Formula  System  Functional  Remark  Result
polar orthorhombic (Pca21) HfO2  (001) film at +1% biaxial strain, uniform polarization reversal through the tetragonal structure  PBEsol  not checked against measurements  energy barrier for polarization reversal 82.4 meV per formula unit; spontaneous polarisation along c, taken as half the switched charge 51.1 μC cm⁻²
Ga-doped wurtzite Al0.83Sc0.17N with Ga on 33.3% of cation sites  zero pressure, single Al24Ga16Sc8N48 SQS realization, uniform (no nucleation or domain walls) switching through the layered hexagonal structure  LDA  not checked against measurements  energy barrier for polarization reversal 216.0 meV per formula unit; relative energy of the reversed state (initial state = 0, dopants not redistributed) 1.7 meV per formula unit
polar orthorhombic (Pca21) ZrO2 with Ca on 3.12% of the cation sites and compensating vacancies on 1.56% of the O sites  σ = 0, Zr31CaO63 SQS (one configuration), lowest path found for P reversal of 32 f.u., no constraint on the path  LDA  not checked against measurements  energy barrier for polarization reversal 19.9 meV per formula unit
Sc-doped wurtzite AlN with Sc on 33.3% of cation sites  film orientation (0001), -1% biaxial strain, single quasi-random Al32Sc16N48 supercell, lowest unconstrained path located for switching 48 formula units  LDA  not checked against measurements  energy barrier for polarization reversal 67.3 meV per formula unit
w-AlN with 41.7% Sc on the cation sublattice, ordered as complete columns parallel to c  free of stress, Al28Sc20N48 per cell, coherent 180° polarization switching through the hexagonal layered form  r2SCAN+rVV10  not checked against measurements  energy barrier for polarization reversal 73.7 meV per formula unit; relative energy of the reversed state (initial state = 0, dopants not redistributed) -0.1 meV per formula unit
polar orthorhombic (Pca21) ZrO2 with Mn on 9.38% of the cation sites and compensating vacancies on 4.69% of the O sites  zero pressure, single Zr29Mn3O61 SQS realization, uniform (no nucleation or domain walls) switching via Pbcm with through-plane O displacement past the cations  r²SCAN  not checked against measurements; a more distorted form of the stress-free polar phase is lower  energy barrier for polarization reversal 151.4 meV per formula unit; relative energy of the reversed state (initial state = 0, dopants not redistributed) 28.5 meV per formula unit; spontaneous polarisation along c, taken as half the switched charge 72.2 μC cm⁻²
polar orthorhombic (Pca21) HfO2 with Mg on 3.12% of the cation sites and compensating vacancies on 1.56% of the O sites  -3% biaxially strained (001) film, disorder represented by a single Hf31MgO63 SQS, concerted polarization flip via Pbcm as the oxygens pass between cations from one side of their plane to the other  HSE06 on r2SCAN+rVV10 geometries  not checked against measurements  energy barrier for polarization reversal 125.0 meV per formula unit
Sc-doped wurtzite AlN with Sc on 27.1% of cation sites  -1% biaxially strained (0001) film, disorder represented by a single Al35Sc13N48 SQS, concerted polarization flip through the flat-layered hexagonal structure  r²SCAN  not checked against measurements  energy barrier for polarization reversal 357.1 meV per formula unit; relative energy of the reversed state (initial state = 0, dopants not redistributed) 3.0 meV per formula unit
polar orthorhombic (Pca21) Hf0.5Zr0.5O2 with Gd on 6.25% of the cation sites and compensating vacancies on 1.56% of the O sites  -3% biaxially strained (001) film, disorder represented by a single Hf15Zr15Gd2O63 SQS, concerted polarization flip via Pbcm as the oxygens pass between cations from one side of their plane to the other  r²SCAN  not checked against measurements  energy barrier for polarization reversal 119.3 meV per formula unit; relative energy of the reversed state (initial state = 0, dopants not redistributed) 2.6 meV per formula unit; spontaneous polarisation along c, taken as half the switched charge 65.5 μC cm⁻²
ZrO2 (polar orthorhombic, Pca2_1) co-doped with Y on 6.25% and Sc on 6.25% of cation sites, with charge-compensating vacancies on 3.12% of the O sublattice  stress-free, one SQS (Zr28Y2Sc2O62), homogeneous switching, polar layers become spacers and spacers become polar  HSE06 on r2SCAN+rVV10 geometries  not checked against measurements; a more distorted form of the stress-free polar phase is lower  energy barrier for polarization reversal 20.4 meV per formula unit
Sc-doped wurtzite AlN with Sc on 16.7% of cation sites  0% biaxially strained (0001) film, disorder represented by a single Al40Sc8N48 SQS, concerted polarization flip through the flat-layered hexagonal structure  HSE06 on r2SCAN+rVV10 geometries  not checked against measurements  energy barrier for polarization reversal 327.2 meV per formula unit
La-doped wurtzite Al0.67Sc0.33N with La on 8.33% of cation sites  +1% biaxially strained (0001) film, disorder represented by a single Al28Sc16La4N48 SQS, concerted polarization flip through the flat-layered hexagonal structure  PBEsol  not checked against measurements  energy barrier for polarization reversal 205.8 meV per formula unit; relative energy of the reversed state (initial state = 0, dopants not redistributed) 10.5 meV per formula unit; spontaneous polarisation along c, taken as half the switched charge 96.0 μC cm⁻²
Hf0.5Zr0.5O2 (polar orthorhombic, Pca2_1) with Al on 6.25% of cation sites and O-site vacancies of which 1.56% of O sites are compensating and 1.56% uncompensated  zero pressure, single Hf15Zr15Al2O62 SQS realization, uniform (no nucleation or domain walls) switching via Pbcm with through-plane O displacement past the cations  r²SCAN  not checked against measurements  energy barrier for polarization reversal 155.8 meV per formula unit; relative energy of the reversed state (initial state = 0, dopants not redistributed) 30.2 meV per formula unit; spontaneous polarisation along c, taken as half the switched charge 73.2 μC cm⁻²
polar orthorhombic (Pca21) Hf0.5Zr0.5O2 with Ni on 9.38% of the cation sites and compensating vacancies on 4.69% of the O sites  cell relaxed to zero stress, single Zr15Hf14Ni3O61 SQS, all units switched together via the tetragonal structure  r2SCAN+rVV10  not checked against measurements  energy barrier for polarization reversal 34.1 meV per formula unit; relative energy of the reversed state (initial state = 0, dopants not redistributed) 29.6 meV per formula unit; spontaneous polarisation along c, taken as half the switched charge 42.8 μC cm⁻²
defective WZ GaN ([V_cation] = 4.17% of cation sites, [V_N] = 4.17% of N sites, mutually compensating)  σ = 0, Ga46N46 cell, lowest unconstrained +P → −P path found for 48 f.u.  PBEsol  not checked against measurements  energy barrier for polarization reversal 82.4 meV per formula unit
wurtzite AlN with Y on 4.17% of the cation sites  stress-free, one quasi-random Al46Y2N48 cell, lowest unconstrained path found for polarization reversal in 48 formula units  HSE06 on r2SCAN+rVV10 geometries  not checked against measurements  energy barrier for polarization reversal 80.4 meV per formula unit
polar orthorhombic (Pca21) Hf0.5Zr0.5O2 with Er on 12.5% of the cation sites and compensating vacancies on 3.12% of the O sites  stress-free, one SQS (Hf14Zr14Er4O62), homogeneous switching, polar layers become spacers and spacers become polar  r2SCAN+rVV10  not checked against measurements  energy barrier for polarization reversal 40.0 meV per formula unit; relative energy of the reversed state (initial state = 0, dopants not redistributed) 39.1 meV per formula unit; spontaneous polarisation along c, taken as half the switched charge 40.5 μC cm⁻²
polar orthorhombic (Pca21) Hf0.5Zr0.5O2 with La on 3.12% of the cation sites, Sc on 3.12% of the cation sites and compensating vacancies on 1.56% of the O sites  stress-free, one quasi-random Hf15Zr15LaScO63 cell, lowest unconstrained path found for polarization reversal in 32 formula units  r2SCAN+rVV10  not checked against measurements  energy barrier for polarization reversal 39.6 meV per formula unit
polar orthorhombic (Pca21) HfO2 with Al on 6.25% of the cation sites and compensating vacancies on 1.56% of the O sites  0% biaxially strained (111) film, disorder represented by a single Hf30Al2O63 SQS, concerted polarization flip via Pbcm as the oxygens pass between cations from one side of their plane to the other  HSE06 on r2SCAN+rVV10 geometries  not checked against measurements  energy barrier for polarization reversal 183.7 meV per formula unit
polar Pca2₁ phase of ZrO2 with 6.25 cat.% Ce  Zr30Ce2O64 SQS (one configuration), (001) film strained biaxially by +1%, collective polarization reversal, o-t-o path  r2SCAN+rVV10  not checked against measurements  energy barrier for polarization reversal 34.3 meV per formula unit; relative energy of the reversed state (initial state = 0, dopants not redistributed) 2.7 meV per formula unit; spontaneous polarisation along c, taken as half the switched charge 47.3 μC cm⁻²
polar orthorhombic (Pca21) ZrO2 with Ca on 3.12% of the cation sites and compensating vacancies on 1.56% of the O sites  (001) film at -1% biaxial strain, one quasi-random Zr31CaO63 cell, uniform polarization reversal with oxygen crossing the cation planes, through Pbcm  PBEsol  not checked against measurements  energy barrier for polarization reversal 136.5 meV per formula unit; relative energy of the reversed state (initial state = 0, dopants not redistributed) -0.1 meV per formula unit; spontaneous polarisation along c, taken as half the switched charge 64.6 μC cm⁻²
polar orthorhombic (Pca21) ZrO2 with Mg on 3.12% of the cation sites and compensating vacancies on 1.56% of the O sites  (111) film at -1% biaxial strain, one quasi-random Zr31MgO63 cell, uniform polarization reversal through the tetragonal structure  PBEsol  not checked against measurements  energy barrier for polarization reversal 30.2 meV per formula unit; relative energy of the reversed state (initial state = 0, dopants not redistributed) 8.4 meV per formula unit; spontaneous polarisation along c, taken as half the switched charge 51.6 μC cm⁻²
polar orthorhombic (Pca21) ZrO2 with Sr on 3.12% of the cation sites and compensating vacancies on 1.56% of the O sites  0% biaxially strained (001) film, disorder represented by a single Zr31SrO63 SQS, concerted polarization flip via Pbcm as the oxygens pass between cations from one side of their plane to the other  PBEsol  not checked against measurements  energy barrier for polarization reversal 135.1 meV per formula unit; relative energy of the reversed state (initial state = 0, dopants not redistributed) -0.1 meV per formula unit; spontaneous polarisation along c, taken as half the switched charge 64.6 μC cm⁻²
polar Pca2₁ phase of HfO2 with 6.25 cat.% Ti  +3% biaxially strained (111) film, disorder represented by a single Hf30Ti2O64 SQS, concerted polarization flip via Pbcm as the oxygens pass between cations from one side of their plane to the other  HSE06 on r2SCAN+rVV10 geometries  not checked against measurements  energy barrier for polarization reversal 222.3 meV per formula unit
polar orthorhombic (Pca21) HfO2 with Ba on 3.12% of the cation sites and compensating vacancies on 1.56% of the O sites  0% biaxially strained (001) film, disorder represented by a single Hf31BaO63 SQS, concerted polarization flip via Pbcm as the oxygens pass between cations from one side of their plane to the other  HSE06 on r2SCAN+rVV10 geometries  not checked against measurements  energy barrier for polarization reversal 185.9 meV per formula unit
polar orthorhombic (Pca21) ZrO2 with Al on 6.25% of the cation sites and compensating vacancies on 1.56% of the O sites  (001) film at 0% biaxial strain, one quasi-random Zr30Al2O63 cell, uniform polarization reversal with oxygen crossing the cation planes, through Pbcm  r2SCAN+rVV10  not checked against measurements  energy barrier for polarization reversal 132.0 meV per formula unit; relative energy of the reversed state (initial state = 0, dopants not redistributed) 16.0 meV per formula unit; spontaneous polarisation along c, taken as half the switched charge 73.6 μC cm⁻²
La-doped wurtzite Al0.75Sc0.25N with La on 8.33% of cation sites  -3% biaxially strained (0001) film, disorder represented by a single Al32Sc12La4N48 SQS, concerted polarization flip through the flat-layered hexagonal structure  r²SCAN  not checked against measurements  energy barrier for polarization reversal 459.7 meV per formula unit; relative energy of the reversed state (initial state = 0, dopants not redistributed) 17.7 meV per formula unit; spontaneous polarisation along c, taken as half the switched charge 126.9 μC cm⁻²
polar orthorhombic (Pca21) Hf0.5Zr0.5O2 with Pb on 9.38% of the cation sites and compensating vacancies on 4.69% of the O sites  σ = 0, Zr15Hf14Pb3O61 SQS (one configuration), lowest path found for P reversal of 32 f.u., no constraint on the path  HSE06 on r2SCAN+rVV10 geometries  not checked against measurements  energy barrier for polarization reversal 52.2 meV per formula unit
Sc-doped wurtzite AlN with Sc on 25% of cation sites  +3% biaxially strained (0001) film, disorder represented by a single Al36Sc12N48 SQS, concerted polarization flip through the flat-layered hexagonal structure  PBEsol  not checked against measurements  energy barrier for polarization reversal 68.4 meV per formula unit; relative energy of the reversed state (initial state = 0, dopants not redistributed) 2.8 meV per formula unit
polar orthorhombic (Pca21) Hf0.5Zr0.5O2 with Fe on 18.8% of the cation sites and compensating vacancies on 4.69% of the O sites  cell relaxed to zero stress, single Hf13Zr13Fe6O61 SQS, all units switched together via the tetragonal structure  LDA  not checked against measurements; an electronic state is unsure; the tetragonal structure is no minimum here, so the path may pass by others  energy barrier for polarization reversal 31.9 meV per formula unit; relative energy of the reversed state (initial state = 0, dopants not redistributed) 16.4 meV per formula unit
Ga-doped wurtzite Al0.75Sc0.25N with Ga on 25% of cation sites  zero pressure, single Al24Sc12Ga12N48 SQS realization, uniform (no nucleation or domain walls) switching through the layered hexagonal structure  r2SCAN+rVV10  not checked against measurements  energy barrier for polarization reversal 186.3 meV per formula unit; relative energy of the reversed state (initial state = 0, dopants not redistributed) 3.6 meV per formula unit
polar orthorhombic (Pca21) HfO2 with Dy on 6.25% of the cation sites and compensating vacancies on 1.56% of the O sites  stress-free, one SQS (Hf30Dy2O63), homogeneous switching, polar layers become spacers and spacers become polar  PBEsol  not checked against measurements; another path to the same state is lower  energy barrier for polarization reversal 92.1 meV per formula unit